Simulation summary

Formula	Case	Method	Remark	Result
the aqueous equilibrium [Hg(SO4)(H2O)5] ⇌ [Hg(SO4)(OH)(H2O)2]⁻ + 2 H2O + H⁺	ligand, in any protonation state: sulfate	r2SCAN-D4/SMD//B3LYP-D4 with 12 explicit outer waters	the same calculation in ωB97M-V/SMD missed its lab check; the method's mean absolute error on like measurements is 2.6 log units	dissociation constant (pKa, 25 °C) 1.9
ionization equilibrium [Pd(C2H4NO2)(H2O)2]⁺ ⇌ H⁺ + [Pd(C2H4NO2)(OH)(H2O)] in aqueous media	ligand, in any protonation state: glycinate	ωB97M-V/SMD//B3LYP-D4 with 12 explicit outer waters	this method missed its lab check; the method's mean absolute error on like measurements is 1.6 log units	dissociation constant (pKa, 25 °C) 6.2; ΔrG⦵(25 °C) 35.6 kJ/mol
protolytic equilibrium [Ag(NO3)(H2O)3] ⇌ H⁺ + [Ag(NO3)(OH)(H2O)]⁻ + H2O in aqueous medium	ligand, in any protonation state: nitrate	r2SCAN-D4/SMD//B3LYP-D4 with 12 explicit outer waters	the same calculation in ωB97M-V/SMD missed its lab check; the method's mean absolute error on like measurements is 2.6 log units	dissociation constant (pKa, 25 °C) 9.3
protolytic equilibrium [Ce(C6H5O7)(H2O)6] ⇌ H⁺ + [Ce(C6H5O7)(OH)(H2O)4]⁻ + H2O in aqueous medium	ligand, in any protonation state: citrate	PBE0-D3(BJ)/SMD//B3LYP-D4 with 12 explicit outer waters	the same calculation in ωB97M-V/SMD missed its lab check; the method's mean absolute error on like measurements is 2.2 log units	dissociation constant (pKa, 25 °C) 6.7
dissociation of [Ru(C2H7NO)2(H2O)2]³⁺ into [Ru(C2H6NO)(C2H7NO)(H2O)2]²⁺ and H⁺ in water	ligand, in any protonation state: ethanolamine	ωB97M-V/C-PCM//B3LYP-D4 with no outer waters and a literature proton hydration energy	the same calculation in ωB97M-V/SMD missed its lab check	dissociation constant (pKa, 25 °C) -11.1
the aqueous equilibrium [Hf(C6H6O7)(H2O)5]²⁺ ⇌ [Hf(C6H5O7)(H2O)5]⁺ + H⁺	ligand, in any protonation state: citrate	PBE0-D3(BJ)/SMD//B3LYP-D4 with 12 explicit outer waters	the same calculation in ωB97M-V/SMD missed its lab check; the method's mean absolute error on like measurements is 2.2 log units	dissociation constant (pKa, 25 °C) 0.0
protolytic equilibrium [Zr(C6H5O7)(OH)(H2O)4] ⇌ H⁺ + [Zr(C6H5O7)(OH)2(H2O)2]⁻ + H2O in aqueous medium	ligand, in any protonation state: citrate	ωB97M-V/SMD//B3LYP-D4 with 12 explicit outer waters	this method missed its lab check; the method's mean absolute error on like measurements is 1.6 log units	dissociation constant (pKa, 25 °C) 4.1; ΔrG⦵(25 °C) 23.1 kJ/mol
aqueous-phase conversion of [Mn(C5H7O2)(H2O)4]⁺ to [Mn(C5H7O2)(OH)(H2O)2] with release of H2O and H⁺	ligand, in any protonation state: acetylacetonate	ωB97M-V/SMD//B3LYP-D4 with no outer waters and a literature proton hydration energy	this method missed its lab check; the method's mean absolute error on like measurements is 4.1 log units	dissociation constant (pKa, 25 °C) 11.0; ΔrG⦵(25 °C) 62.6 kJ/mol
acid dissociation [CeCl2(H2O)6]²⁺ ⇌ [CeCl2(OH)(H2O)4]⁺ + H2O + H⁺ in water	-	PBE0-D3(BJ)/SMD//B3LYP-D4 with 12 explicit outer waters	the same calculation in ωB97M-V/SMD missed its lab check; the method's mean absolute error on like measurements is 2.2 log units	dissociation constant (pKa, 25 °C) -3.2
acid dissociation [Cd(C2H8N2)(H2O)4]²⁺ ⇌ [Cd(C2H8N2)(OH)(H2O)2]⁺ + H2O + H⁺ in water	ligand, in any protonation state: ethylenediamine	LC-ωPBE-D3(BJ)/SMD//B3LYP-D4 with no outer waters and a literature proton hydration energy	the same calculation in ωB97M-V/SMD missed its lab check; the method's mean absolute error on like measurements is 4.1 log units	dissociation constant (pKa, 25 °C) 11.5
acid dissociation [Pt(NH3)3(H2O)]²⁺ ⇌ [Pt(NH3)3(OH)]⁺ + H⁺ in water	-	ωB97M-V/SMD//B3LYP-D4 with 12 explicit outer waters plus a DLPNO-CCSD(T) correction found without them	the same calculation in ωB97M-V/SMD missed its lab check; the method's mean absolute error on like measurements is 1.9 log units	dissociation constant (pKa, 25 °C) 0.8
acid dissociation [Cr(C4H5O6)(H2O)4]²⁺ ⇌ [Cr(C4H4O6)(H2O)4]⁺ + H⁺ in water	ligand, in any protonation state: L-tartrate	PBE0-D3(BJ)/SMD//B3LYP-D4 with 12 explicit outer waters	the same calculation in ωB97M-V/SMD missed its lab check; the method's mean absolute error on like measurements is 2.2 log units	dissociation constant (pKa, 25 °C) 0.0